[r²SCAN] Pt2HoSi (Pnma, no. 62): interband ε2 (3 eV) = 13, interband ε2 (5 eV) = 8.0
[r²SCAN] Ag6MgY5 (Immm, no. 71): electrons per atom (filled shells, Y 4d) = 2.2, band centre from the Fermi level (filled shells, Y 4d) = -1.91 eV, electrons per atom (filled shells, Ag 4d) = 9.7, band centre from the Fermi level (filled shells, Ag 4d) = -5.22 eV
[r²SCAN] SrGaSn (P63/mmc): mean Bader basin volume (Sr) = 20.7 Å³, mean Bader basin volume (Ga) = 25.1 Å³, mean Bader basin volume (Sn) = 39.4 Å³
[r²SCAN+rVV10] GaPtBa2 (R3m, no. 160): wavelength (dip in reflectance) = 400 nm, reflectance (dip in reflectance) = 25 %
[r²SCAN+rVV10] BiInRb2H (P21/m, no. 11): volume = 32.6 Å³ per atom
[r²SCAN+rVV10 shifted to the HSE06 gap] struvite-type RbMgAsO4·6H2O: refractive index at 589 nm (along a) = 1.53, refractive index at 589 nm (along b) = 1.53, refractive index at 589 nm (along c) = 1.54
[r²SCAN] PtCo3Zr2 (R-3m, no. 166) (remark: metallic, and in good metals electrons carry most of the heat): bulk over shear modulus = 2.19, longitudinal sound speed = 5.18 km/s, transverse sound speed = 2.76 km/s, mean sound speed = 3.08 km/s, Debye temperature = 372 K, minimum lattice thermal conductivity = 0.98 W/(m K)
[r²SCAN] PbPdLa (P-62m, no. 189): mean interband ε2 from 800 to 2500 nm = 36
[r²SCAN+rVV10] Ta2CsS4 (Pnnm, no. 58): permittivity at 633 nm (ε1) = 8.6, permittivity at 633 nm (ε2) = 0.90
[r²SCAN] Sn4AgCa5 (P4/mmm, no. 123): mean Bader basin volume (Ca) = 15.1 Å³, mean Bader basin volume (Ag) = 33.3 Å³, mean Bader basin volume (Sn) = 40.9 Å³
[r²SCAN] ZnZr8 (I4/mmm, no. 139): width of hyperbolic range = 0.00 eV, mean interband ε2 from 800 to 2500 nm = 57
[r²SCAN+rVV10] Rb3NpPu2Se6 (C2/m), 237Np Mössbauer spectrum: isomer shift against NpAl2 (Np) = 23 mm/s